First-principles data

r2SCAN gives Ni2FeO4 [Fd-3m] a density of 5.73 g/cm³, an energy relative to competing phases of -10 meV/atom, an atomization energy per atom of 4.98 eV/atom and a N(EF) of 0.37 per eV per atom.
r²SCAN+rVV10 gives Cs2TcI4Cl2 [I4/mmm] a density of 4.59 g/cm³, an energy relative to competing phases of 23 meV/atom and an atomization energy per atom of 3.09 eV/atom.
r2SCAN predicts that a (110) slab of L12 Mn3Ge has an E_surf of 1.61 J m-2.
r2SCAN gives HfTi3C2 [R-3m] a density of 6.84 g/cm³, an atomization energy per atom of 6.66 eV/atom and a N(EF) of 0.61 per eV per atom.
r²SCAN+D4 gives Zr(HF)(HNO3)15(XeF2)12(NO3)Xe3F7 [Cm] (remark: the magnetic order is undecided) a largest local moment of 0.36 μB and a saturation magnetic polarisation Js of 0.02 T.
r2SCAN gives Ca7V3N9 [P21/m] a volume per atom of 14.1 Å3/atom.
r2SCAN predicts that a (10-12) slab of Hf6ZrTi [P-6m2] has an E_surf of 2.06 J m-2.
the study of doping limits (r²SCAN+rVV10, against HSE06's band edges) gives C2N2S [Cmce] a CBM energy minus n-type Fermi-level pinning energy of 1.84 eV and a p-type Fermi level limit above Ev of 1.71 eV.
r2SCAN gives the (001) surface of GdHg5 [Cmmm] an E_surf of 0.60 J m-2.
r2SCAN gives Ni5O8 [R-3m] a shear modulus of elasticity of 73 GPa and a modulus of elasticity of 186 GPa.
PBEsol gives Cu8Ge [I4/mmm] a formation energy of -0.01 eV/atom.
r2SCAN gives a (26-1) slab of Hf2Ni6Pt [C2/m] (NM calculation) an E_surf of 2.23 J m-2.
r2SCAN predicts that Ni2V2O7 [P21/c] has a bulk modulus of 120 GPa.
r²SCAN+rVV10 predicts that Ag2HgGeSe2S2 [C2] has a volume per atom of 24.0 Å3/atom.
HSE06, as a correction to r²SCAN+rVV10 gives a (100) slab of CaPbCl4 [C2/m] a HSE06 depth of the valence band maximum below the vacuum level of 7.93 eV and an electron affinity χ of the lowest-energy surface calculated with HSE06 of 3.33 eV.
r²SCAN+rVV10 predicts that K3SeI [Pnma] has a bulk modulus of 13 GPa.